crystal & case & method & remark & result \\
\hline
reduced-density amorphous InGaZnO4 (ρ = 5.53 g cm⁻³) & O atom (bonded to 3 In; 2.63 Å from the defect) at an O vacancy with one H 2.7 Å away (charge -1; as H on metal; the missing O was bonded to 2 In and 1 Zn; the metals nearest to the vacant site are Zn at 1.7 Å, In at 1.7 Å, In at 2.3 Å, Zn at 3.2 Å and In at 3.3 Å) & LAK on r2SCAN geometries & such values missed their lab check; a learned potential made the glass; metals trap two of the electrons, and in HSE06 such forms are almost never as stable as charge +1; the sign means little, as η is near 1 & C_Q (e²qQ/h) of ¹⁷O 3.19 MHz \\
non-crystalline Ga-Zn oxide of metal composition Ga:Zn = 1:1 & O atom (bonded to 2 Ga and 1 Zn at 1.81 to 2.03 Å), defect-free quenched configuration #5 & LAK on r2SCAN geometries & such values missed their lab check; a learned potential made the glass & C_Q (e²qQ/h) of ¹⁷O 4.87 MHz \\
amorphous In-Ga oxide (In:Ga = 2:1) & O atom (bonded to 3 In and 1 Ga at 1.86 to 2.32 Å), defect-free, quenched sample 7 & r2SCAN with semicore states & such values missed their lab check; a learned potential made the glass & C_Q (e²qQ/h) of ¹⁷O 3.14 MHz \\
non-crystalline Ga-Zn oxide of metal composition Ga:Zn = 5:1 & O atom (bonded to 1 Ga and 2 Zn; 3.90 Å from the defect) at interstitial H (charge +1; as a hydroxyl; nearest metals Ga at 2.3 Å, Ga at 2.5 Å, Zn at 2.6 Å, Ga at 2.6 Å and Zn at 3.1 Å) & LAK on r2SCAN geometries & such values missed their lab check; a learned potential made the glass & C_Q (e²qQ/h) of ¹⁷O 4.41 MHz \\
amorphous In-Zn oxide (In:Zn = 5:1) & O atom (bonded to 3 In; to 4 In without the defect; 2.79 Å from the defect) at an O vacancy holding one H (charge +1; as H on metal; the missing O was bonded to 4 In; nearest metals In at 2.0 Å, In at 2.3 Å, In at 2.5 Å, In at 2.9 Å and Zn at 3.4 Å) & HSE06 on r2SCAN geometries & such values missed their lab check; a learned potential made the glass; the sign means little, as η is near 1 & C_Q (e²qQ/h) of ¹⁷O 4.45 MHz \\
a-InGaZnO (In:Ga:Zn = 5:1:3) & O atom (bonded to 1 In, 1 Ga and 2 Zn; 3.41 Å from the defect) at an O vacancy (charge +2; the missing O was bonded to 2 In and 2 Zn; nearest metals Zn at 1.8 Å, Zn at 2.0 Å, In at 2.4 Å, In at 2.4 Å and Ga at 3.1 Å) & LAK on r2SCAN geometries & such values missed their lab check; a learned potential made the glass; includes a lasting rearrangement of the glass & C_Q (e²qQ/h) of ¹⁷O 1.66 MHz \\
a-InGaZnO (In:Ga:Zn = 1:3:2) & O atom (bonded to 1 Ga and 2 Zn; 3.62 Å from the defect) at interstitial H (charge -1; as a hydroxyl; nearest metals Ga at 2.4 Å, Zn at 2.5 Å, In at 2.6 Å, Zn at 2.8 Å and Zn at 2.8 Å) & HSE06 on r2SCAN geometries & such values missed their lab check; a learned potential made the glass; metals trap two of the electrons, and in HSE06 such forms are almost never as stable as charge +1 & C_Q (e²qQ/h) of ¹⁷O -3.31 MHz \\
non-crystalline In-Zn oxide of metal composition In:Zn = 1:2 & O atom (bonded to 2 In and 2 Zn; 3.27 Å from the defect) at an O vacancy (charge 0; the missing O was bonded to 4 Zn; nearest metals Zn at 1.6 Å, Zn at 1.7 Å, Zn at 1.8 Å, Zn at 2.4 Å and Zn at 3.4 Å) & LAK on r2SCAN geometries & such values missed their lab check; a learned potential made the glass & C_Q (e²qQ/h) of ¹⁷O 1.72 MHz \\
a-InGaZnO (In:Ga:Zn = 1:4:1) & O atom (bonded to 2 In and 2 Ga; 3.73 Å from the defect) at interstitial H (charge -1; as H on metal; nearest metals Ga at 1.7 Å, Ga at 1.8 Å, Ga at 2.6 Å, Zn at 2.7 Å and In at 3.1 Å) & LAK on r2SCAN geometries & such values missed their lab check; a learned potential made the glass; usually not the lowest form at this charge & C_Q (e²qQ/h) of ¹⁷O -2.71 MHz \\
non-crystalline Ga-Zn oxide of metal composition Ga:Zn = 1:2 & O atom (bonded to 3 Ga; 3.76 Å from the defect) at interstitial H (charge +1; as a hydroxyl; nearest metals Ga at 2.5 Å, Zn at 2.6 Å, Zn at 2.7 Å, Ga at 2.8 Å and Zn at 3.0 Å) & r2SCAN meta-GGA & such values missed their lab check; a learned potential made the glass; includes a lasting rearrangement of the glass & C_Q (e²qQ/h) of ¹⁷O 4.88 MHz; quadrupolar asymmetry parameter η_Q 0.17 \\
non-crystalline In-Zn oxide of metal composition In:Zn = 1:3 & O atom (bonded to 4 Zn; 2.77 Å from the defect) at an O vacancy holding one H (charge -1; as H on metal; the missing O was bonded to 1 In and 3 Zn; nearest metals Zn at 1.3 Å, In at 2.0 Å, Zn at 2.1 Å, Zn at 2.3 Å and Zn at 3.1 Å) & r2SCAN meta-GGA & such values missed their lab check; a learned potential made the glass; it may ionize in a larger cell; metals trap two of the electrons, and in HSE06 such forms are almost never as stable as charge +1 & C_Q (e²qQ/h) of ¹⁷O -2.23 MHz; quadrupolar asymmetry parameter η_Q 0.89 \\
a-InGaZnO (In:Ga:Zn = 1:1:4) & O atom (bonded to 2 In and 2 Zn; 3.33 Å from the defect) at an O vacancy holding one H (charge -1; as H on metal; the missing O was bonded to 1 In, 1 Ga and 2 Zn; nearest metals Ga at 1.9 Å, Zn at 2.1 Å, In at 2.4 Å, Zn at 2.6 Å and In at 3.3 Å) & HSE06 on r2SCAN geometries & such values missed their lab check; a learned potential made the glass; it may ionize in a larger cell; metals trap two of the electrons, and in HSE06 such forms are almost never as stable as charge +1 & C_Q (e²qQ/h) of ¹⁷O 2.81 MHz \\
amorphous In-Ga oxide (In:Ga = 1:2) & O atom (bonded to 1 In and 2 Ga; 3.24 Å from the defect) at an O vacancy (charge 0; the missing O was bonded to 1 In and 2 Ga; nearest metals In at 1.7 Å, Ga at 1.8 Å, Ga at 2.8 Å, Ga at 3.1 Å and In at 3.3 Å) & r2SCAN meta-GGA & such values missed their lab check; a learned potential made the glass; includes a lasting rearrangement of the glass & C_Q (e²qQ/h) of ¹⁷O 5.14 MHz; quadrupolar asymmetry parameter η_Q 0.36 \\
a-InGaZnO (In:Ga:Zn = 3:2:1) & O atom (bonded to 2 In and 1 Ga; 3.23 Å from the defect) at interstitial H (charge +1; as a hydroxyl; nearest metals In at 2.5 Å, Zn at 2.5 Å, Zn at 2.8 Å, In at 2.9 Å and In at 3.0 Å) & r2SCAN meta-GGA & such values missed their lab check; a learned potential made the glass & C_Q (e²qQ/h) of ¹⁷O 4.64 MHz; quadrupolar asymmetry parameter η_Q 0.40 \\
amorphous In-Ga-Zn oxide (In:Ga:Zn = 1:2:1) & O atom (bonded to 1 In, 2 Ga and 1 Zn at 1.94 to 2.27 Å), defect-free, quenched sample 7 & LAK on r2SCAN geometries & such values missed their lab check; a learned potential made the glass & C_Q (e²qQ/h) of ¹⁷O 1.15 MHz \\
non-crystalline In-Zn oxide of metal composition In:Zn = 1:5 & O atom (bonded to 4 Zn; 3.43 Å from the defect) at interstitial H (charge -1; as H on metal; nearest metals Zn at 1.7 Å, Zn at 1.7 Å, Zn at 1.7 Å, Zn at 3.3 Å and Zn at 3.4 Å) & r2SCAN meta-GGA & such values missed their lab check; a learned potential made the glass; usually not the lowest form at this charge & C_Q (e²qQ/h) of ¹⁷O -4.51 MHz; quadrupolar asymmetry parameter η_Q 0.60 \\